crystal; space group; method; remark; result
NiPt₃Si₄; Pm, monoclinic; r2SCAN; -; "transverse speed of sound in a polycrystal 2.757 km/s; elastic Debye temperature 378.1 K"
Ba₆GaBiSb; P-6, hexagonal; PET-MAD-S 1.6 (machine-learned potential); -; "transverse speed of sound in a polycrystal 1.538 km/s; elastic Debye temperature 145.7 K"
ordered Hf₃.₅Ti₀.₅MoIr₃; C2, monoclinic; MACE-MPA-0 (machine-learned potential); -; "transverse speed of sound in a polycrystal 2.151 km/s; elastic Debye temperature 278.0 K"
ordered In₃Se₀.₂₅S₀.₇₅; R-3m, rhombohedral; PBEsol; -; "transverse speed of sound in a polycrystal 1.549 km/s; elastic Debye temperature 177.1 K"
Cu₄InSn₂Bi; Pmm2, orthorhombic; r2SCAN; -; "transverse speed of sound in a polycrystal 2.005 km/s; elastic Debye temperature 249.5 K"
V5Co8; R-3m; r2SCAN; doubtful; "transverse speed of sound in a polycrystal 3.405 km/s; elastic Debye temperature 494.2 K"
KLiNb2O6; R3; PBEsol; -; "transverse speed of sound in a polycrystal 2.660 km/s; elastic Debye temperature 358.4 K"
Ir2Pd2Co3NiSi4; Fmm2; SevenNet-l3i5 (machine-learned potential); -; "transverse speed of sound in a polycrystal 2.409 km/s; elastic Debye temperature 347.9 K"
Fe₂Ir; Cmcm, orthorhombic; PBEsol; "not the ground state; doubtful"; "transverse speed of sound in a polycrystal 3.399 km/s; elastic Debye temperature 494.5 K; spin polarisation near the Fermi level 2.78 %"
ordered Cd₀.₆Hg₀.₄Se₀.₂S₀.₈; Imm2, orthorhombic; PET-MAD-S 1.6 (machine-learned potential); -; "transverse speed of sound in a polycrystal 1.527 km/s; elastic Debye temperature 172.6 K"
Rh₄Ni; R-3m, rhombohedral; PBEsol; -; "transverse speed of sound in a polycrystal 3.601 km/s; elastic Debye temperature 507.3 K"
Al₂TeSSe; Cc, monoclinic; r2SCAN; -; "transverse speed of sound in a polycrystal 2.250 km/s; elastic Debye temperature 242.4 K"
Ca₄HfPtO₈; P2/m, monoclinic; MACE-MPA-0 (machine-learned potential); -; "transverse speed of sound in a polycrystal 3.145 km/s; elastic Debye temperature 442.5 K"
Ba2Ca2Sn2As3P; Cm; MACE-MPA-0 (machine-learned potential); -; "transverse speed of sound in a polycrystal 1.906 km/s; elastic Debye temperature 202.9 K"
BaSrCa4P2Sb2; I4mm; SevenNet-l3i5 (machine-learned potential); -; "transverse speed of sound in a polycrystal 1.789 km/s; elastic Debye temperature 177.6 K"
Cu4Cd2Si2Te5S3; P1; SevenNet-l3i5+D3(BJ) (machine-learned potential); -; "transverse speed of sound in a polycrystal 1.695 km/s; elastic Debye temperature 197.5 K"
SrPdP; Amm2; HSE06; -; "transverse speed of sound in a polycrystal 2.518 km/s; elastic Debye temperature 298.9 K"
Ba4Mg4SiGe3; Pm; PBEsol; -; "transverse speed of sound in a polycrystal 2.321 km/s; elastic Debye temperature 254.1 K"
ordered Cs₁.₅Rb₀.₅PdH₄; P-4, tetragonal; PBEsol; -; "transverse speed of sound in a polycrystal 1.202 km/s; elastic Debye temperature 142.1 K"
PdFeCu3Ni2; P1; MACE-MPA-0 (machine-learned potential); -; "transverse speed of sound in a polycrystal 2.576 km/s; elastic Debye temperature 372.8 K"
GdYNb₂O₈; I-4m2, tetragonal; SevenNet-0 (machine-learned potential); -; "transverse speed of sound in a polycrystal 2.277 km/s; elastic Debye temperature 308.5 K"
HfZrNi2Au; Cmmm; PET-OMat-S (machine-learned potential); -; "transverse speed of sound in a polycrystal 2.218 km/s; elastic Debye temperature 292.0 K"
TiMoW₄PtAl; Pm, monoclinic; EAM (force field); -; "transverse speed of sound in a polycrystal 2.738 km/s; elastic Debye temperature 357.0 K"
NaZnCdInS₄; Cm, monoclinic; MACE-MPA-0 (machine-learned potential); -; "transverse speed of sound in a polycrystal 1.902 km/s; elastic Debye temperature 217.7 K"
Pd₄Ni₅; I4/mmm, tetragonal; PBEsol; -; "transverse speed of sound in a polycrystal 2.814 km/s; elastic Debye temperature 405.8 K"
Cr₂HfVN₄; R3m, rhombohedral; PBEsol; doubtful; "transverse speed of sound in a polycrystal 3.940 km/s; elastic Debye temperature 623.4 K"
Cd₂PbGeP₄; I-4, tetragonal; r2SCAN; -; "transverse speed of sound in a polycrystal 2.456 km/s; elastic Debye temperature 280.0 K"
YLuInSc3Pd6; Imm2; r2SCAN; -; "transverse speed of sound in a polycrystal 2.043 km/s; elastic Debye temperature 257.9 K"
ordered Sn₁.₅Si₁.₅N₄; Imm2, orthorhombic; r2SCAN; -; "transverse speed of sound in a polycrystal 4.402 km/s; elastic Debye temperature 662.9 K"
ordered SrBa₁.₅Ca₀.₅NSb; Fmmm, orthorhombic; PET-OMat-S (machine-learned potential); -; "transverse speed of sound in a polycrystal 2.437 km/s; elastic Debye temperature 256.5 K"
YLuGe₂O₇; C2, monoclinic; PBEsol; -; "transverse speed of sound in a polycrystal 2.886 km/s; elastic Debye temperature 402.7 K"
GaAlAsSb; Pmc21; PBEsol; -; "transverse speed of sound in a polycrystal 2.660 km/s; elastic Debye temperature 298.3 K"